DFT results

formula	system	functional	remark	result
plasma-free ALD of iridium on the (111) face of iridium (first pulse Ir(MeCp)(1,5-cyclooctadiene), second pulse N2O)	doses: 10 Pa for 2 s then 100 Pa for 10 s, with 5 s purges, cod: 1,5-cyclooctadiene	a mean-field microkinetic model on RPBE//rev-vdW-DF2 (worse than guessing on published processes)	this model missed its lab check; the model has no sink for the precursor's carbon, so any that stays limits growth; etching; that may be false, as this functional puts deposition too far uphill; etching may be this functional's error	net Ir growth per cycle (400 °C) -0.83 atoms/nm²
thermal IrSi ALD on IrSi(011) (Si termination, b < a < c) with IrCl3 as the precursor and SiH4 followed by H2 as co-reactants	doses: 10 Pa for 2 s then 100 Pa for 10 s then 100 Pa for 10 s, with 5 s purges	a mean-field microkinetic model on rev-vdW-DF2 (worse than guessing on published processes)	this model missed its lab check; growth from the precursor alone may be false; some by-products' volatility is assumed; saturation is unsure, as dense layers rebuild the surface; unlimited, CVD-like growth from an endless supply of gas, off the film's composition; growth may be false, as a reactant would probably just condense	net Ir growth per cycle (400 °C) 4200 atoms/nm²; net Si growth per cycle (400 °C) 7000 atoms/nm²